At the r2SCAN meta-GGA level, a Zn atom (bonded to 4 O; 3.43 Å from the defect) at an O vacancy holding one H (charge +1; as H on metal; the missing O was bonded to 2 Ga and 1 Zn; nearest metals Ga at 1.8 Å, Ga at 1.9 Å, Zn at 2.6 Å, Zn at 2.9 Å and Ga at 3.3 Å) in amorphous Ga-Zn-O with Ga:Zn = 1:1 (remark: not checked against measurements; a learned potential made the glass; without the cell's charged background, about 0.2 eV higher per unit of positive charge; with the core hole its sign may differ) shows an initial-state Zn 1s core-level binding energy shift relative to the Zn average in the defect-free film of 0.07 eV and an initial-state chemical shift of the Zn 1s XPS binding energy from the same atom's defect-free value of -0.18 eV.
According to r2SCAN meta-GGA, a Zn atom (bonded to 4 O; 3.77 Å from the defect) at an O vacancy (charge +2; the missing O was bonded to 3 Zn; nearest metals Zn at 2.1 Å, Zn at 2.2 Å, Zn at 2.8 Å, Zn at 2.8 Å and Zn at 3.2 Å) in amorphous In-Zn oxide (In:Zn = 1:2) (remark: not checked against measurements; a learned potential made the glass; without the cell's charged background, about 0.2 eV higher per unit of positive charge; with the core hole its sign may differ) has an initial-state Zn 1s core-level binding energy shift relative to the Zn average in the defect-free film of -0.13 eV and an initial-state chemical shift of the Zn 1s XPS binding energy from the same atom's defect-free value of -0.15 eV.
According to r2SCAN meta-GGA, a Zn atom (bonded to 4 O; 3.50 Å from the defect) at interstitial H (charge -1; as H on metal; nearest metals Zn at 1.6 Å, Zn at 1.7 Å, Zn at 2.0 Å, Zn at 2.7 Å and Zn at 3.4 Å) in amorphous Ga-Zn-O with Ga:Zn = 1:2 (remark: not checked against measurements; a learned potential made the glass; usually not the lowest form at this charge; without the cell's charged background, about 0.2 eV higher per unit of positive charge; with the core hole its sign may differ) has an initial-state Zn 1s core-level binding energy shift relative to the Zn average in the defect-free film of 0.25 eV and an initial-state chemical shift of the Zn 1s XPS binding energy from the same atom's defect-free value of -0.06 eV.
At the r2SCAN meta-GGA level, a Zn atom (bonded to 3 O and 1 H; to 4 O without the defect; 1.93 Å from the defect) at an O vacancy holding one H (charge +1; as H on metal; the missing O was bonded to 1 Ga and 3 Zn; nearest metals Ga at 1.8 Å, Zn at 2.0 Å, Zn at 2.5 Å, Zn at 2.7 Å and Ga at 3.2 Å) in amorphous Ga-Zn-O with Ga:Zn = 1:5 (remark: not checked against measurements; a learned potential made the glass; without the cell's charged background, about 0.2 eV higher per unit of positive charge; with the core hole its sign may differ) shows an initial-state Zn 1s core-level binding energy shift relative to the Zn average in the defect-free film of 0.96 eV and an initial-state chemical shift of the Zn 1s XPS binding energy from the same atom's defect-free value of 0.56 eV.
According to r2SCAN meta-GGA, a Zn atom (bonded to 4 O; 3.48 Å from the defect) at an O vacancy (charge +2; the missing O was bonded to 1 In, 1 Ga and 2 Zn; nearest metals Ga at 2.2 Å, Zn at 2.2 Å, Zn at 2.3 Å, In at 2.5 Å and Zn at 2.9 Å) in amorphous In-Ga-Zn-O (In:Ga:Zn = 1:3:6) (remark: not checked against measurements; a learned potential made the glass; without the cell's charged background, about 0.2 eV higher per unit of positive charge; with the core hole its sign may differ) has an initial-state Zn 1s core-level binding energy shift relative to the Zn average in the defect-free film of 0.39 eV and an initial-state chemical shift of the Zn 1s XPS binding energy from the same atom's defect-free value of 0.23 eV.
According to r2SCAN meta-GGA, a Zn atom (bonded to 4 O; 3.41 Å from the defect) at interstitial H (charge +1; as a hydroxyl; nearest metals Zn at 2.3 Å, Zn at 2.4 Å, Zn at 2.5 Å, Zn at 2.8 Å and In at 3.3 Å) in amorphous In-Zn-O with In:Zn = 1:3 (remark: not checked against measurements; a learned potential made the glass; includes a lasting rearrangement of the glass; without the cell's charged background, about 0.2 eV higher per unit of positive charge; with the core hole its sign may differ) has an initial-state Zn 1s core-level binding energy shift relative to the Zn average in the defect-free film of -0.83 eV and an initial-state chemical shift of the Zn 1s XPS binding energy from the same atom's defect-free value of -0.31 eV.
According to r2SCAN meta-GGA, a Zn atom (bonded to 5 O; 3.14 Å from the defect) at interstitial H (charge -1; as H on metal; nearest metals In at 1.8 Å, Zn at 2.7 Å, In at 2.8 Å, Zn at 2.9 Å and Zn at 2.9 Å) in amorphous In-Zn oxide (In:Zn = 1:5) (remark: not checked against measurements; a learned potential made the glass; usually not the lowest form at this charge; includes a lasting rearrangement of the glass; without the cell's charged background, about 0.2 eV higher per unit of positive charge; with the core hole its sign may differ) has an initial-state Zn 1s core-level binding energy shift relative to the Zn average in the defect-free film of 0.29 eV and an initial-state chemical shift of the Zn 1s XPS binding energy from the same atom's defect-free value of 0.01 eV.
According to r2SCAN meta-GGA, a Zn atom (bonded to 4 O; 3.29 Å from the defect) at an O vacancy holding one H (charge +1; as H on metal; the missing O was bonded to 2 Ga and 1 Zn; nearest metals Ga at 1.7 Å, Zn at 2.1 Å, Ga at 2.8 Å, Zn at 2.9 Å and In at 3.4 Å) in amorphous In-Ga-Zn-O (In:Ga:Zn = 2:1:2) (remark: not checked against measurements; a learned potential made the glass; includes a lasting rearrangement of the glass; without the cell's charged background, about 0.2 eV higher per unit of positive charge; with the core hole its sign may differ) has an initial-state Zn 1s core-level binding energy shift relative to the Zn average in the defect-free film of 0.36 eV and an initial-state chemical shift of the Zn 1s XPS binding energy from the same atom's defect-free value of 0.04 eV.
According to r2SCAN meta-GGA, a Zn atom (neighbours O at 1.97, 2.01 and 2.01 Å; H at 1.65 Å; nearest metal Zn at 2.57 Å; 1.65 Å from the defect) at an O vacancy holding one H (charge +1; as H on metal; the missing O was bonded to 1 In and 2 Zn; nearest metals Zn at 1.7 Å, Zn at 1.7 Å, Zn at 2.8 Å, In at 3.0 Å and In at 3.3 Å) in amorphous In-Ga-Zn-O (In:Ga:Zn = 1:1:4) (remark: not checked against measurements; a learned potential made the glass; includes a lasting rearrangement of the glass; without the cell's charged background, about 0.2 eV higher per unit of positive charge; with the core hole its sign may differ) has an initial-state Zn 1s core-level binding energy shift relative to the Zn average in the defect-free film of 0.49 eV and an initial-state chemical shift of the Zn 1s XPS binding energy from the same atom's defect-free value of 0.34 eV.
According to r2SCAN meta-GGA, a Zn atom (bonded to 4 O; 3.37 Å from the defect) at an O vacancy (charge +2; the missing O was bonded to 1 In and 1 Ga; nearest metals In at 2.3 Å, Zn at 2.9 Å, Ga at 3.1 Å, In at 3.2 Å and In at 3.3 Å) in amorphous InGaZnO4 (cooled at 3 K/ps) (remark: not checked against measurements; a learned potential made the glass; includes a lasting rearrangement of the glass; without the cell's charged background, about 0.2 eV higher per unit of positive charge; with the core hole its sign may differ) has an initial-state Zn 1s core-level binding energy shift relative to the Zn average in the defect-free film of 0.33 eV and an initial-state chemical shift of the Zn 1s XPS binding energy from the same atom's defect-free value of 0.23 eV.
According to r2SCAN meta-GGA, a Zn atom (bonded to 3 O and 1 H; to 4 O without the defect; 1.82 Å from the defect) at interstitial H (charge -1; as H on metal; nearest metals In at 1.7 Å, Zn at 1.8 Å, In at 2.1 Å, In at 3.3 Å and In at 3.4 Å) in amorphous In-Zn-O with In:Zn = 2:1 (remark: not checked against measurements; a learned potential made the glass; usually not the lowest form at this charge; without the cell's charged background, about 0.2 eV higher per unit of positive charge; with the core hole its sign may differ) has an initial-state Zn 1s core-level binding energy shift relative to the Zn average in the defect-free film of 0.59 eV and an initial-state chemical shift of the Zn 1s XPS binding energy from the same atom's defect-free value of -0.03 eV.